According to r2SCAN, the (10-12) surface of Ti4CuO2 (P63/mmc) has a workfunction of 3.81 eV. According to r2SCAN-L, NbGe2 (P6222, No. 180) has a formation enthalpy of -0.27 eV atom⁻¹. Measurements on NbGe2 (P6222) find a formation enthalpy of -20.8 kcal/mol (298 K). According to r2SCAN, TiLiSi (P63/mmc, No. 194) has a volume of 14.8 Å³/atom. According to RPBE, the NiGe2(111) surface (Fm-3m, No. 225) has an energy of carbon adsorption with the revised Perdew–Burke–Ernzerhof (RPBE) functional of 3.81 eV, an adsorption energy of CH3 calculated with the RPBE functional of 0.71 eV and a ΔE(*C) − ΔE(*CH3) (GGA-RPBE) of 3.10 eV. According to r2SCAN+rVV10, KSbF5 (P1, No. 1) has a hole self-trapping energy of 1.34 eV and a separation between the STH level and the top of the valence band of 2.86 eV. According to r2SCAN+rVV10, ordered CaTe0.2Se0.8 (R-3m, No. 166) has a theoretical band gap of 1.80 eV. According to r2SCAN, cubic pyrochlore Nb2Cd2O7 has a net magnetic moment μ of 0.00 μB/atom. According to r2SCAN+rVV10, the SnMgCu2S4(001) surface (I-42m, No. 121) has a surface energy σ of 0.50 J/m2. According to r2SCAN+rVV10, against HSE06's band edges, a Si substitutional on As in Al4MgAs4Te (Pca21, No. 29) has a Si acceptor binding energy measured from the VBM of 0.50 eV and a trap depth of the deepest defect level, relative to the nearest band edge of 0.50 eV. According to r2SCAN, LaGdSiO5 (P21/c) has a formation enthalpy of -3.60 eV atom⁻¹. At the r2SCAN+rVV10 level, Al2BiO3F3 (P31m, No. 157) shows a formation enthalpy of -3.07 eV atom⁻¹. According to r2SCAN, 8H-SiC (P63mc) has an energy separation to the next conduction band at the CBM of 0.21 eV, a closest approach in energy of the top valence band to the next lower band around the VBM of 0.00 eV, a minimum eigenvalue of the hole effective-mass tensor of 1.15 m_0, a highest hole effective mass in any crystal direction of 1.32 m_0, a magnitude of the exchange splitting of the valence band edge of 0.00 eV and a vertical energy spacing from the valence band edge to the next band below of 0.00 eV. In experiments on SiC (phase not stated), the hole mass is 1 m_e.